DFT results

Task: estimate the rigid-ion Morse (force field) result for TiSiO₄ (I-4, no. 82) (remark: doubtful).
Answer: mixing enthalpy with respect to I-42d SiO₂ and I-42d TiO₂ 11.85 meV/atom

Task: estimate the SevenNet-0 (machine-learned potential) result for TiSi₃O₈ (P-4, no. 81).
Answer: mixing enthalpy with respect to I-42d SiO₂ and I-42d TiO₂ 6.756 meV/atom